Calculated properties

D022 niobium trialuminide, Ta_Al defect (site 2 of 2), 1 of 27 replaced by r2SCAN+SOC → N(E) within ~0.4 eV of EF 0.257 states/eV per atom
CuMnBr6 (C2/m), Bi_Cu defect, 1 of 4 replaced by rVV10 (remark: doubtful: the cells may differ in a second way, such as a distortion that only some of them made, so their differences needn't come from the stated change) → N(E) within ~0.4 eV of EF 0.483 states/eV per atom, spin polarisation in the vicinity of the Fermi level 42.76 %
Magnéli phase Ti5O9, Zr_Ti defect (site 6 of 6), 1 of 10 replaced by PBEsol → N(E) within ~0.4 eV of EF 0.566 states/eV per atom, spin polarisation in the vicinity of the Fermi level 10.47 %, total magnetic moment per cell 0.945 μB, highest spin moment of any atom 0.175 μB
TiNiSi (P-62m), Ga_Si defect (next to 3 Ni and 6 Ti), 1 of 9 replaced by PBEsol → N(E) within ~0.4 eV of EF 0.695 states/eV per atom
CaZnIn5 (P4/mmm), Sn_Zn defect, 1 of 4 replaced by vdW-DF3-opt2 → N(E) within ~0.4 eV of EF 0.396 states/eV per atom
LaCoAl (Pbcm) by r2SCAN-L → N(E) within ~0.4 eV of EF 0.751 states/eV per atom
Mo4Cr (I4/m) by HSE03 → N(E) within ~0.4 eV of EF 0.525 states/eV per atom
YSc2InN (P2/m), Ti_Sc defect, 1 of 12 replaced by PBEsol → N(E) within ~0.4 eV of EF 0.512 states/eV per atom
LiEuPSe4 (Ama2), neutral P vacancy, 28-atom cell by PBEsol → N(E) within ~0.4 eV of EF 1.334 states/eV per atom, spin polarisation in the vicinity of the Fermi level 98.70 %, total magnetic moment per cell 27 μB, highest spin moment of any atom 6.705 μB
SnSbAs2 (R3m), Bi_Sn defect, 14.3% Bi-doped by v2-sregTM → N(E) within ~0.4 eV of EF 0.390 states/eV per atom
Cr5Te6Se2 (C2/m), neutral Te-on-Cr antisite (next to 2 Se and 4 Te), 26-atom cell by PBEsol → N(E) within ~0.4 eV of EF 0.400 states/eV per atom, spin polarisation in the vicinity of the Fermi level 53.90 %, total magnetic moment per cell 26.04 μB, highest spin moment of any atom 2.910 μB
Sc3NiGa3Si2 (P31m) by TM → N(E) within ~0.4 eV of EF 0.432 states/eV per atom
Ti2Co3Sn2 (R3m), Al_Co defect (site 2 of 3), 1 of 12 replaced by r2SCAN → N(E) within ~0.4 eV of EF 0.269 states/eV per atom, spin polarisation in the vicinity of the Fermi level 42.30 %, total magnetic moment per cell 8 μB, highest spin moment of any atom 1.487 μB
Ti3Ta2NbRu6 (I4mm) by LDA → N(E) within ~0.4 eV of EF 1.150 states/eV per atom
ScPdNiGa (F-43m), Ti substituting for Sc, 1 in 8 by PBEsol → N(E) within ~0.4 eV of EF 0.607 states/eV per atom
dimolybdenum carbide (Mo2C) (P-31m), P_C defect (site 2 of 2), 1 of 9 replaced by PBEsol → N(E) within ~0.4 eV of EF 0.666 states/eV per atom
Fe8Pt (I4/mmm), neutral Pt-on-Fe antisite (next to 13 Fe and 1 Pt), 27-atom cell by optPBE-vdW → N(E) within ~0.4 eV of EF 0.851 states/eV per atom, spin polarisation in the vicinity of the Fermi level -18.69 %, total magnetic moment per cell 61.58 μB, highest spin moment of any atom 2.610 μB
ordered PtSe1.5Te0.5 (P2/m), As_Te defect, 1 of 4 replaced by MS-PBEl → N(E) within ~0.4 eV of EF 0.230 states/eV per atom
TaIrSi (Pnma) by v2-sregTM → N(E) within ~0.4 eV of EF 0.301 states/eV per atom
La4InGa2 (R-3m), Si_In defect, 1 of 4 replaced by PBEsol → N(E) within ~0.4 eV of EF 0.948 states/eV per atom
tetragonal K$_2$WCl$_4$Br$_2$ (I4/m, tetragonal), neutral tungsten-on-bromine antisite, cell size N$_{atoms}$ = 36 by r2SCAN (remark: doubtful: a missing or small moment may come from starting with too little spin, or none) → N(E) within ~0.4 eV of EF 0.621 states/eV per atom
YCu2Sb2S2O4 (I4/mmm) by MS0 → N(E) within ~0.4 eV of EF 0.284 states/eV per atom
Au3Sn3BiSb2 (P1) by PBEsol → N(E) within ~0.4 eV of EF 0.452 states/eV per atom, energy of mixing ΔE_mix (reference states: AuSnSb and AuSnBi, both in space group R3) 0.409 meV per atom
CaNi3O4 (Pm-3n) by PBEsol → N(E) within ~0.4 eV of EF 0.376 states/eV per atom